Calculated properties

Within DFT-PBE, a (100)-oriented surface of iron cobalt boride (FeCoB₂) (No. 31) (4.5 Å thin film) is found to have a workfunction of 5.07 eV.
A sheet of Sc4COCl4 was studied in PW91, where its workfunction equals 4.28 eV.
The (001) surface of Co (Fd-3m) (7.5 Å film) was studied in DFT-PBEsol, where its workfunction equals 4.50 eV. When Co (P63/mmc) is measured, the work function is 5 eV (approximate mid-value of reported values).
The (11-20) surface of MnCoGe (P63/mmc) (6.0 Å film) was studied in DFT-PBEsol, where its workfunction equals 4.78 eV.
Within BLYP, a (112̄0)-oriented surface of tantalum vanadium carbide (TaVC₂) (No. 166) (6.2 Å thin film) is found to have a workfunction of 3.64 eV.
Within vdW-DF, a (001)-oriented surface of cobalt copper telluride (CoCuTe₄) (No. 14) (6.3 Å thin film) is found to have a workfunction of 4.67 eV.
The (110) surface of HfTi3 (P4/mmm) (4.2 Å film) was studied in DFT-PBE, where its workfunction equals 3.96 eV.
B27 TiSi (010) (9.1 Å thin film) was studied in DFT (r2SCAN), where its workfunction equals 3.94 eV.